First-principles data

Co5Si (space group Cmmm) by r²SCAN → net moment 1.42 μB per atom
CaY₃Mg₄ (space group P4/mmm, no. 123) by r²SCAN → net moment 0.05 μB per atom
Ag₃FeBr₆ (space group P2₁, no. 4) by r2SCAN+U+rVV10 → net moment 0.00 μB per atom
K₄CuSi₂O₇ (space group P1̄, no. 2) by r²SCAN → net moment 0.00 μB per atom